## LiTaO3 [R3c], LiNbO3 prototype, isotropic in-plane tensile strain in (0001), out-of-plane dimension relaxed
r2SCAN results
initial slope of the equibiaxial stress–strain curve: 252 GPa

## ZnO [P63mc], hexagonal wurtzite, stretched by the same strain along both axes in (0001), thickness unconstrained
r2SCAN results
initial slope of the equibiaxial stress–strain curve: 227 GPa